First-principles data

HfO₂(-111) (monoclinic, fluorinated, F coverage 18.3 nm⁻²), surface O atom (bonded to 3 Hf; 4.7 Å below the adsorbate-free surface's top heavy atom; one of 2 alike) beside intact adsorbed AlCl3, adsorption density 0.76 nm⁻² by r2SCAN ΔSCF on r2SCAN+rVV10 geometries (remark: its lab check passed, but had no case like this; the surface is metastable, as it has a lower form; a bond of the surface opens) -> core-level O 1s binding energy (from the vacuum level of the adsorbate-free surface, calibrated to one measured line) 537.44 eV, core-level O 1s binding-energy shift (relative to the substrate's own line) -0.40 eV, initial-state part of the O 1s shift (relative to the substrate's own line) -0.28 eV, final-state (screening) part of the O 1s shift (relative to the substrate's own line) -0.12 eV
α-cristobalite SiO2(101) with 4.9 single silanols per nm², surface O atom (bonded to H and Si, and to Sr of the adsorbate; 0.1 Å above the adsorbate-free surface's top heavy atom; one of 2 alike) beside intact adsorbed SrCp2, coverage 0.61 per nm² by r2SCAN ΔSCF on r2SCAN+rVV10 geometries (remark: its lab check passed, but had no case like this) -> core-level O 1s binding energy (from the vacuum level of the adsorbate-free surface, calibrated to one measured line) 538.67 eV, core-level O 1s binding-energy shift (relative to the substrate's own line) 0.70 eV, initial-state part of the O 1s shift (relative to the substrate's own line) 0.33 eV, final-state (screening) part of the O 1s shift (relative to the substrate's own line) 0.37 eV